Computed values

zircon-type hafnium(IV) silicate, phosphorus–titanium complex (P_{Si}–Ti_{Hf}), charge -1, spin 1, about Cs symmetry, nucleus: O with 1 Si at 1.60 Å, 1 Hf at 2.16 Å and 1 Ti at 2.19 Å, 2.19 Å from the atom with the most spin, mean of 2 alike by HSE06 → principal ¹⁷O hyperfine value (smallest in size) 1.56 MHz, principal ¹⁷O hyperfine value (middle in size) 2.17 MHz, principal ¹⁷O hyperfine value (largest in size) 3.27 MHz, core-polarization part of the isotropic ¹⁷O hyperfine coupling -0.01 MHz